Simulation summary

Formula; Symmetry; System; Method; Energy relative to the Cm ordering with 25% unlike pairs [meV per atom]
monoclinic ordered Sn₀.₃₇₅Ge₀.₆₂₅S; Cm, monoclinic; ordered, space group Cm, 38% unlike pairs; PBEsol; 0.091